Simulation summary

When the reaction Ru(EtCp)2 → C14H17Ru* + H* (by C-H scission, on the surface's metal atoms; Ru(EtCp)2 = bis(ethylcyclopentadienyl)ruthenium) at a full inhibitor layer of (dimethylamino)trimethylsilane (bound by SiMe3(NMe2) → SiC3H9* + C2H6N*; 1.2 per nm²), less one molecule per cell, on W(110), with half a layer of O in threefold hollows (2×1) (1.70 nm² cell, gas at 10 Pa) is calculated with transition-state theory on rev-vdW-DF2//r²SCAN+rVV10 (remark: not checked against measurements; assumes that the H is carried off; with estimated vibrations), the log10 of the net rate per site in s⁻¹, ignoring competing reactions (150 °C) is 2.2, the log10 of the net rate per site in s⁻¹, ignoring competing reactions (250 °C) is 1.6 and the log10 of the net rate per site in s⁻¹, ignoring competing reactions (350 °C) is 1.2.
When the reaction O-H* + HfCl4 → O-HfCl3* + HCl at a full inhibitor layer of ethanol (bound by EtOH + OH* → C2H5O* + H2O; 3.4 per nm²), less one molecule per cell, on model native oxide of Mo: a-MoO3, 4.1 OH nm⁻² (1.46 nm² supercell, gas pressure 10 Pa) is calculated with transition-state theory on ωB97M-V//r²SCAN+rVV10 (remark: not checked against measurements; from a constrained structure, not a true saddle; one patch of a glass that a learned potential made; the products lie above the transition state; with estimated vibrations), the log10 of the net rate per site in s⁻¹, ignoring competing reactions (150 °C) is -0.3, the log10 of the net rate per site in s⁻¹, ignoring competing reactions (250 °C) is 2.3 and the log10 of the net rate per site in s⁻¹, ignoring competing reactions (350 °C) is 2.4.
When the reaction [CH3S]* + HfCl4 → Cl* + [CH3S]HfCl3 at a full inhibitor layer of methanethiol (bound by MeSH + OH* → CH3S* + H2O; 3.3 per nm²) on amorphous HfO2 with 6.7×10¹⁴ OH/cm² (1.19 nm² supercell, gas pressure 10 Pa) is calculated with transition-state theory on optB88-vdW//r²SCAN+rVV10 (remark: not checked against measurements; from a constrained structure, not a true saddle; in the adsorbed product the ligand only bridges to the surface; one patch of a glass that a learned potential made; the constraint may raise the top; the products lie above the transition state; with estimated vibrations), the log10 of the net rate per site in s⁻¹, ignoring competing reactions (150 °C) is 0.2, the log10 of the net rate per site in s⁻¹, ignoring competing reactions (250 °C) is 2.6 and the log10 of the net rate per site in s⁻¹, ignoring competing reactions (350 °C) is 2.4.
We ran transition-state theory on r²SCAN+rVV10 on the reaction AlH3(NMe3) → AlH3* + NMe3* (AlH3(NMe3) = trihydrido(trimethylamine)aluminium) at a full inhibitor layer of aniline (bound by aniline → C6H6N* + ½ H2; 5.4 per nm²) on bare (111) face of copper (1.48 nm² supercell, gas pressure 10 Pa) (remark: not checked against measurements; a surface atom is drawn up, over an unknown barrier; an inhibitor lifts off the surface, over an unknown barrier; from a constrained structure, not a true saddle; includes a rearrangement of the surface; other bonds change too; the final products' energy is unknown; with estimated vibrations) and found that its log10 of the net rate per site in s⁻¹, ignoring competing reactions (150 °C) is -28.1, its log10 of the net rate per site in s⁻¹, ignoring competing reactions (250 °C) is -22.7 and its log10 of the net rate per site in s⁻¹, ignoring competing reactions (350 °C) is -19.0.
We ran transition-state theory on optB88-vdW//r²SCAN+rVV10 on the reaction MoH2(C5H5)* + H2 → MoH3(C5H5)* + H* (with that H on an atom that held the fragment) on amorphous Al2O3 with 7.2 OH per nm², carrying the product of O-H* + MoCp2H2 → O-MoH2(C5H5)* + CpH (1.11 nm² supercell, gas pressure 10 Pa) (remark: not checked against measurements; one patch of a glass that a learned potential made; the product can fall back, so it assumes a further step that takes 1 s; the slab has a lower form) and found that its log10 of the net rate per site in s⁻¹, ignoring competing reactions (150 °C) is -19.4, its log10 of the net rate per site in s⁻¹, ignoring competing reactions (250 °C) is -17.7, its log10 of the net rate per site in s⁻¹, ignoring competing reactions (350 °C) is -16.6 and its log10 of the net rate per site in s⁻¹, ignoring competing reactions (450 °C) is -15.8.
When the reaction Ru(dmpd)* + H2 → RuH* + Hdmpd on methylated amorphous SiO2 (a model of SiOCH), with 2.8 Si-CH3 and 1.4 OH per nm², carrying the product of O-H* + Ru(dmpd)2 → O-Ru(dmpd)* + Hdmpd (1.45 nm² cell, gas at 10 Pa) is calculated with transition-state theory on ωB97M-V//r²SCAN+rVV10 (remark: not checked against measurements; a spin crossing wasn't calculated; one patch of a glass that a learned potential made; the precursor's own reaction is doubtful; the product can fall back, so it assumes a further step that takes 1 s; the slab may have a lower form), the log10 of the net rate per site in s⁻¹, ignoring competing reactions (150 °C) is -7.8, the log10 of the net rate per site in s⁻¹, ignoring competing reactions (250 °C) is -8.5, the log10 of the net rate per site in s⁻¹, ignoring competing reactions (350 °C) is -8.9 and the log10 of the net rate per site in s⁻¹, ignoring competing reactions (450 °C) is -8.9.
We ran transition-state theory on r²SCAN+rVV10 on the reaction HfCp2Me2 → C12H15Hf* + H* (by C-H scission; HfCp2Me2 = bis(cyclopentadienyl)dimethylhafnium) at a full inhibitor layer of acetylacetone (enol) (bound by Hacac → C5H7O2* + ½ H2; 2.5 per nm²), less one molecule per cell, on bare (0001) face of ruthenium (1.57 nm² supercell, gas pressure 10 Pa) (remark: not checked against measurements; assumes that the H is carried off; with estimated vibrations) and found that its log10 of the net rate per site in s⁻¹, ignoring competing reactions (150 °C) is 3.9, its log10 of the net rate per site in s⁻¹, ignoring competing reactions (250 °C) is 2.9 and its log10 of the net rate per site in s⁻¹, ignoring competing reactions (350 °C) is 1.9.
When the reaction [C2H6N]* + Ru(cymene)(chd) → [C2H6N]Ru(cymene)* + chd (Ru(cymene)(chd) = (1,3-cyclohexadiene)(p-cymene)ruthenium) at a full inhibitor layer of bis(dimethylamino)dimethylsilane (bound by SiMe2(NMe2)2 → SiC4H12N* + C2H6N*; 1.1 per nm²), less one molecule per cell, on bare (100) face of TiN (1.78 nm² supercell, gas pressure 10 Pa) is calculated with transition-state theory on rev-vdW-DF2//r²SCAN+rVV10 (remark: not checked against measurements; from a constrained structure, not a true saddle; its electronic state is in doubt; the final products' energy is unknown; with estimated vibrations), the log10 of the net rate per site in s⁻¹, ignoring competing reactions (150 °C) is -36.5, the log10 of the net rate per site in s⁻¹, ignoring competing reactions (250 °C) is -30.0 and the log10 of the net rate per site in s⁻¹, ignoring competing reactions (350 °C) is -25.6.
We ran transition-state theory on rev-vdW-DF2//r²SCAN+rVV10 on the reaction MoCl5 → MoCl5* (in which the surface's Si-Si bond parts) on (110) face of silicon in which every outermost atom carries one hydrogen atom (1.25 nm² supercell, gas pressure 10 Pa) (remark: this method missed its lab check on sticking probabilities; the product can fall back, so it assumes a further step that takes 1 s; with estimated vibrations) and found that its log10 of the net rate per site in s⁻¹, ignoring competing reactions (150 °C) is -17.6, its log10 of the net rate per site in s⁻¹, ignoring competing reactions (250 °C) is -16.8, its log10 of the net rate per site in s⁻¹, ignoring competing reactions (350 °C) is -16.3 and its log10 of the net rate per site in s⁻¹, ignoring competing reactions (450 °C) is -15.9.
We ran transition-state theory on r²SCAN+rVV10 on the reaction N-H* + Ru(EtCp)2 → N-Ru(EtCp)* + EtCpH (Ru(EtCp)2 = bis(ethylcyclopentadienyl)ruthenium) at a full inhibitor layer of 1,2-ethanedithiol (bound by ethanedithiol + NH2* → C2H5S2* + NH3; 3.4 per nm²) on amorphous Si3N4 with 4.3 NH2 and 4.3 NH per 100 Å² of surface (1.16 nm² supercell, gas pressure 10 Pa) (remark: not checked against measurements; an unconfirmed saddle; crowded by its periodic images; its edge-sharing tetrahedra may be unusually reactive; one patch of a glass that a learned potential made; the reference layer relaxed to a lower form; the separated products may be too high; the slab has a lower form; with estimated vibrations) and found that its log10 of the net rate per site in s⁻¹, ignoring competing reactions (150 °C) is -33.1, its log10 of the net rate per site in s⁻¹, ignoring competing reactions (250 °C) is -27.1 and its log10 of the net rate per site in s⁻¹, ignoring competing reactions (350 °C) is -22.9.
When the reaction Mo(NtBu)2(NMe2)* + H2 → MoH(NtBu)(NHtBu)(NMe2)* (with further changes of bonds) on O-Mo(NtBu)2(NMe2)* on amorphous TiO2 (4.1 OH nm⁻²) formed from (tBuN)2(NMe2)2Mo and O-H* by HNMe2 elimination (1.46 nm² supercell, gas pressure 10 Pa) is calculated with transition-state theory on ωB97M-V//r²SCAN+rVV10 (remark: not checked against measurements; one patch of a glass that a learned potential made; other bonds change too; the precursor's own reaction is doubtful; the product can fall back, so it assumes a further step that takes 1 s; with estimated vibrations), the log10 of the net rate per site in s⁻¹, ignoring competing reactions (150 °C) is -2.3, the log10 of the net rate per site in s⁻¹, ignoring competing reactions (250 °C) is -1.4, the log10 of the net rate per site in s⁻¹, ignoring competing reactions (350 °C) is -1.8 and the log10 of the net rate per site in s⁻¹, ignoring competing reactions (450 °C) is -3.2.
When the reaction [C4H9S]* + Si(NCO)4 → NCO* + [C4H9S]Si(NCO)3 at a full inhibitor layer of butanethiol (bound by BuSH → C4H9S* + ½ H2; 5.9 per nm²) on bare Mo(110) (1.54 nm² cell, gas at 10 Pa) is calculated with transition-state theory on optB88-vdW//r²SCAN+rVV10 (remark: not checked against measurements; from a constrained structure, not a true saddle; its electronic state is in doubt; the top may be a constrained point on the way into the layer; with estimated vibrations), the log10 of the net rate per site in s⁻¹, ignoring competing reactions (150 °C) is -30.7, the log10 of the net rate per site in s⁻¹, ignoring competing reactions (250 °C) is -26.1 and the log10 of the net rate per site in s⁻¹, ignoring competing reactions (350 °C) is -22.9.